Computed values

With rev-vdW-DF2 on r2SCAN+rVV10 geometries, we obtain for the reaction Ti-O + H2 → Ti-H + H-O of one molecule with one Ti-O bond in amorphous SrTiO3 (at one 1.74 Å bond picked as typical, with the attacked Ti bonded to 5 O, and the leaving O to 1 Ti and 3 Sr at angles of 111°, 127° and 142° to the bond) (remark: not checked against measurements; a learned potential made the glass; other bonds change too; the search is unsure in glasses with a metal) an energy of the molecule beside the bond before it reacts (relative to the free gas and the empty glass) of 0.61 eV.

With r2SCAN on r2SCAN+rVV10 geometries, we obtain for the reaction Se-Se + HCl → Se-Cl + H-Se of one molecule with one Se-Se bond in amorphous As2Se3 (at one 2.35 Å bond picked for a low transition state and for a low product, with the attacked Se bonded to 1 Se and 1 As, and the leaving Se to 1 Se and 1 As at an angle of 92° to the bond) (remark: not checked against measurements; a learned potential made the glass) an energy of the molecule beside the bond before it reacts (relative to the free gas and the empty glass) of 0.39 eV.

Calculations on the reaction B-O + CH3OH → B-OCH3 + H-O of one molecule with one B-O bond in Si28B6P4O75 glass (a borophosphosilicate with Si, B and P in the atomic proportions 14:3:2) (at a representative 1.36 Å B–O bond, attacked B coordinated by 3 O, leaving O by 1 B and 1 Si, B–O–Si angle 139°) with PBE0-D3(BJ) on r2SCAN+rVV10 geometries (remark: not checked against measurements; the glass is a bond-switching model; other bonds change too) yield an energy of the molecule beside the bond before it reacts (relative to the free gas and the empty glass) of -0.43 eV.

With rev-vdW-DF2 on r2SCAN+rVV10 geometries, we obtain for the reaction Si-N + HCl → Si-Cl + H-N of one molecule with one Si-N bond in amorphous Si2N2O (at one 1.73 Å bond picked for a low transition state, with the attacked Si bonded to 1 O and 3 N, and the leaving N to 3 Si at angles of 93° and 156° to the bond) (remark: not checked against measurements; a learned potential made the glass) an energy of the molecule beside the bond before it reacts (relative to the free gas and the empty glass) of 0.33 eV.

Calculations on the reaction Hf-O + H2S → Hf-SH + H-O of one molecule with one Hf-O bond in HfSiO4 (amorphous) (one site picked for a low-lying product, d(Hf–O) = 1.97 Å, ∠Hf–O–Hf = 107°, attacked Hf bound to 6 O, leaving O to 2 Hf) with rev-vdW-DF2 on r2SCAN+rVV10 geometries (remark: not checked against measurements; a learned potential made the glass; other bonds change too; the search is unsure in glasses with a metal) yield an energy of the molecule beside the bond before it reacts (relative to the free gas and the empty glass) of -0.85 eV.

With rev-vdW-DF2 on r2SCAN+rVV10 geometries, we obtain for the reaction S-S + H2O → S-OH + H-S of one molecule with one S-S bond in GeS2 (amorphous) (at one 2.05 Å bond picked for a low product, with the attacked S bonded to 2 S, and the leaving S to 1 S and 1 Ge at an angle of 98° to the bond) (remark: not checked against measurements; a learned potential made the glass) an energy of the molecule beside the bond before it reacts (relative to the free gas and the empty glass) of -0.43 eV.

With r2SCAN+rVV10, we obtain for the reaction Y-O + NH3 → Y-NH2 + H-O of one molecule with one Y-O bond in amorphous Y2Si2O7 (at one 2.3 Å bond picked as typical, with the attacked Y bonded to 7 O, and the leaving O to 4 Y at angles of 98°, 105° and 125° to the bond) (remark: not checked against measurements; a learned potential made the glass; other bonds change too; the search is unsure in glasses with a metal) an energy of the molecule beside the bond before it reacts (relative to the free gas and the empty glass) of -0.38 eV.

With r2SCAN+rVV10, we obtain for the reaction La-O + H2S → La-SH + H-O of one molecule with one La-O bond in La2Si2O7 (amorphous) (one La–O bond (2.41 Å, chosen for a low saddle-point energy), La under attack 7-fold coordinated by O, leaving O shared by 1 Si and 2 La at 97° and 121° to the bond) (remark: not checked against measurements; a learned potential made the glass; other bonds change too; the search is unsure in glasses with a metal) an energy of the molecule beside the bond before it reacts (relative to the free gas and the empty glass) of -0.58 eV.

With PBE0-D3(BJ) on r2SCAN+rVV10 geometries, we obtain for the reaction Si-O + H2 → Si-H + H-O of one molecule with one Si-O bond in amorphous SiOₓ with x = 1.5 (modelled as Si44O66) (at one 1.6 Å bond picked as typical, with the attacked Si bonded to 4 O, and the leaving O to 2 Si at an angle of 156° to the bond) (remark: not checked against measurements; the glass is a bond-switching model) an energy of the molecule beside the bond before it reacts (relative to the free gas and the empty glass) of 0.18 eV.

Calculations on the reaction Zn-O + H2 → Zn-H + H-O of one molecule with one Zn-O bond in ZnSnO3 (amorphous) (for one 2 Å Zn–O bond chosen for a low-energy transition state, attacked Zn bonded to 4 O, leaving O bonded to 1 Zn and 2 Sn at 102° and 117° to that bond) with r2SCAN on r2SCAN+rVV10 geometries (remark: not checked against measurements; a learned potential made the glass; other bonds change too; the search is unsure in glasses with a metal) yield an energy of the molecule beside the bond before it reacts (relative to the free gas and the empty glass) of 0.67 eV.

Calculations on the reaction Ga-O + NH3 → Ga-NH2 + H-O of one molecule with one Ga-O bond in InGaZnO4 (amorphous) (for one 1.91 Å Ga–O bond chosen for a low-energy transition state, attacked Ga bonded to 5 O, leaving O bonded to 2 Ga and 1 In at 104° and 105° to that bond) with r2SCAN on r2SCAN+rVV10 geometries (remark: not checked against measurements; a learned potential made the glass; other bonds change too; the search is unsure in glasses with a metal) yield an energy of the molecule beside the bond before it reacts (relative to the free gas and the empty glass) of -0.52 eV.

Calculations on the reaction Y-O + H2 → Y-H + H-O of one molecule with one Y-O bond in Y2O3 (amorphous) (local geometry of one bond selected for a low transition state: length 2.32 Å, Y–O–Y angles involving it 96° and 131°, 6 O nearest neighbours at the attacked Y, 3 Y at the leaving O) with r2SCAN on r2SCAN+rVV10 geometries (remark: not checked against measurements; a learned potential made the glass; other bonds change too; the search is unsure in glasses with a metal) yield an energy of the molecule beside the bond before it reacts (relative to the free gas and the empty glass) of 0.28 eV.